Calculated properties

TiW3CN3 [No. 156] was studied in PET-OMat-S (machine-learned potential), where its Voigt–Reuss–Hill shear modulus equals 187.5 GPa, its VRH-averaged elastic modulus E equals 472.3 GPa, its C11 equals 579.2 GPa, its C12 equals 224.3 GPa, its C13 equals 167.9 GPa and its C33 equals 667.2 GPa.